With r²SCANh, we obtain for Be4O5Sr in No. 1 a theoretical direct band gap of 5.53 eV, a theoretical density of 3.54 g/cm3 and an energy above the convex hull of competing phases of 22 meV per atom.
With HSE06, we obtain for Cs2Sn3Se7 in C2 a theoretical direct band gap of 1.71 eV.
Calculations on Ca2ILa2N3 in No. 166 (no spin) with HSE06 yield a theoretical direct band gap of 1.71 eV and a theoretical density of 5.32 g/cm3.
Calculations on stannite Cu2GeTe4Zn with HSEsol yield a theoretical direct band gap of 0.59 eV, a theoretical density of 6.07 g/cm3 and an energy above the convex hull of competing phases of -5 meV per atom. Experiment gives it a density of 6.067 g/cm³ (stannite, 300 K, X-ray).
With PBE, we obtain for cobalt pyrovanadate (Co2V2O7) in No. 12 a theoretical direct band gap of 0.28 eV.
With r²SCANh, we obtain for wurtzite cadmium sulfide in No. 186 a theoretical direct band gap of 2.22 eV and a theoretical density of 4.74 g/cm3. Measurements on it find a band gap of 2.42 eV (hexagonal) and a density of 4.87 g/cm³.
Calculations on SrCaCdP2 in P3m1 with r²SCANh yield a theoretical direct band gap of 1.70 eV, a theoretical density of 3.86 g/cm3 and an energy above the convex hull of competing phases of 36 meV per atom.
With r²SCAN+D4, we obtain for ordered Se4I0.5Br0.5 in No. 1 a theoretical direct band gap of 1.52 eV.